Computed values

Task: estimate the r2SCAN+U+rVV10 result for CsInVCl₆ (cesium indium vanadium chloride) (P312, No. 149).
Answer: hole mass (in the ab plane) 40 m_e

Q: What does r2SCAN+rVV10 give for Rb₂TlTaSe₄ (rubidium thallium tantalum selenide) (I4̄2m, No. 121)?
A: The hole mass (in the ab plane) is 4.9 m_e and the hole mass (along c) is 0.49 m_e.

Task: estimate the r2SCAN+rVV10 result for Sc₂TeS₂ (Immm, No. 71).
Answer: hole mass (along a) 0.15 m_e, hole mass (along c) 0.56 m_e and hole mass (along b) 0.84 m_e

Task: estimate the r2SCAN+U result for ZnCoGeO4 (P4122).
Answer: hole mass (in the ab plane) 26 m_e and hole mass (along c) 37 m_e